Calculated properties

compound & symmetry & system & method & result \\
\hline
rhombohedral perovskite lanthanum gallium oxide & - & +1.5% biaxial strain parallel to (0001), zero out-of-plane strain & DFT-PBEsol & strain energy per atom 6.647 meV/atom; average in-plane normal stress (+ tensile, − compressive) 6.238 GPa \\
Ge5 Si5 Sn2 & P3m1, trigonal & uniaxial strain ε = +1% along [112̄0] & GFN1-xTB (tight binding) & strain energy per atom 0.570 meV/atom; tension-positive uniaxial stress 0.690 GPa \\